DFT results

MgO8Sn6Zn, two-dimensional crystal; LAK (remark: doubtful: it includes the strain energy of another functional's geometry); mixing energy relative to isostructural MgSn3O4 and ZnSn3O4 sheets: 2.004 meV/atom